Calculations on YScAg4 (Cmmm, #65) with PET-OMat-S (machine-learned potential) (remark: without LO-TO splitting) yield a maximum zone-center phonon frequency (no LO-TO splitting) of 197 cm-1.

Calculations on Rh2PtAl3 (P4/mmm, #123) with rMS-RPBEl (remark: doubtful: it includes the strain energy of another functional's geometry) yield a heat of formation of -1.10 eV atom⁻¹.